DFT results

crystal  symmetry  system  method  remark  result
intermetallic Mg2Sc2Cu  I4/mmm  -0.5% uniaxial strain parallel to [100]  r2SCAN+rVV10  -  D(E) averaged from about 0.2 eV below to about 0.2 eV above EF 0.645 states/eV per atom
KYSSe  R3m  -  r²SCAN  -  enthalpy of formation -2.13 eV per atom
Mg3Pb2HgS6  P3m1  -  PBEsol  -  average volume per atom 26.5 Å3/atom
barium calcium zinc selenide BaCaZnSe3  Cmcm  -  PBEsol  -  one-third of the trace of the high-frequency dielectric tensor 6.298; static refractive index n(0) averaged over directions 2.510
intermetallic MgYAuGa  F-43m  -  HSE06  -  calculated energy band gap 0.00 eV
sodium tantalum nitride NaTaN2  I-42d  -  PET-MAD-S 1.6 (machine-learned potential)  -  lowest optical phonon frequency at Γ (imaginary shown as negative) 132.1 cm^-1
magnesium mercury oxide Mg5HgO6  P4/mmm  -  MACE-MPA-0 (machine-learned potential)  -  average volume per atom 10.9 Å3/atom
scandium indium yttrium nitride Sc2InYN4  R3m  -  r²SCAN  -  electron effective mass m* 0.44 m_0
SiGe  Fmmm  -1% equibiaxial strain in (001)  PET-OMAD-S (machine-learned potential)  -  average volume per atom 22.2 Å3/atom
CaMgAgAuGa  C2221  -  HSE06  -  enthalpy of formation -0.41 eV per atom
Ti2TaMo3  Cmm2  -  EAM (force field)  -  GH 75.93 GPa; polycrystalline Young's modulus (Hill) 200.2 GPa; Voigt-Reuss-Hill Poisson ratio ν_VRH 0.319; polycrystalline P-wave velocity 5.501 km/s; speed of sound (shear waves, polycrystal) 2.839 km/s; Debye temperature from elastic wave velocities 371.1 K
intermetallic Ba3Sr  P-6m2  -  HISS  -  average volume per atom 66.3 Å3/atom
intermetallic LuY4  I4/m  using the LaY4 cell parameters  r²SCAN  -  intrinsic resistivity at 300 K 78.6 μΩ·cm
Cd2Hg2Se2STe  Pm  -  PBEsol+D3(BJ)  -  enthalpy of formation -0.31 eV per atom
L10 NiPt  -  -  LDA  doubtful  lowest optical phonon frequency at Γ (imaginary shown as negative) 198.3 cm^-1
cadmium magnesium sulfide Cd3MgS4  Amm2  -  r²SCAN  -  calculated energy band gap 1.99 eV